ThNiAs₂ in P4/nmm; DFT (r2SCAN); formation energy: -1.0 eV/atom
Fe2GeO5 in C2/c; r²SCAN+U; formation energy: -1.8 eV/atom
C₃H₃N₃Cl₄ in C2; r²SCAN+rVV10; formation energy: 0.0 eV/atom
Lu₂Ge₂O₇ (lutetium pyrogermanate) in C2/m; DFT (r2SCAN); formation energy: -2.8 eV/atom
Nd2Sn3Sb5 in I4/mmm; r²SCAN+rVV10; formation energy: -0.5 eV/atom
CsRb₄Cl₅ in C2/m; r²SCAN+rVV10; formation energy: -2.2 eV/atom
Eu₂BeZnSi₂ in Pmmn; DFT (r2SCAN); formation energy: -0.5 eV/atom
Ba₃Fe₂O₅ in Immm; r²SCAN+U; formation energy: -2.4 eV/atom
4H-strontium manganite in P6₃/mmc; DFT (PBE); formation energy: -2.3 eV/atom
Co21Sn2B6 in Fm-3m; DFT (r2SCAN); formation energy: -0.1 eV/atom
SmGa₄ in I4/mmm; DFT (r2SCAN); formation energy: -0.4 eV/atom
ScCoB₂ in Pnma; DFT (PBE); formation energy: -0.7 eV/atom
RbCoS₂ in Cmcm; DFT (r2SCAN); formation energy: -0.8 eV/atom
TaNiOs₂ in Cmcm; DFT (r2SCAN); formation energy: -0.2 eV/atom
K₂LiGaF₆ in Fm3̄m; hybrid DFT (HSE06); formation energy: -3.0 eV/atom
EuRuSi in P4/nmm; DFT (r2SCAN); formation energy: -0.7 eV/atom
MnScO₃ in R3̄; r²SCAN+U; formation energy: -2.9 eV/atom
PbCr₂S₄ in P2/m; r²SCAN+rVV10; formation energy: -0.9 eV/atom
Lu3RhPd2Sn3 in P-62m; DFT (r2SCAN); formation energy: -0.9 eV/atom
KPbF₃ in Cmcm; r²SCAN+rVV10; formation energy: -2.7 eV/atom
Cs₅Sc₃Sb₂Te₁₀ in C2/m; r²SCAN+D3; formation energy: -1.1 eV/atom
cubic BaVO₃; r²SCAN+U; formation energy: -2.9 eV/atom
SrCaCu₄S₄ in P3̄m1; DFT (r2SCAN); formation energy: -1.1 eV/atom
Cs₂RbRhF₆ in Fm3̄m; DFT (r2SCAN); formation energy: -2.6 eV/atom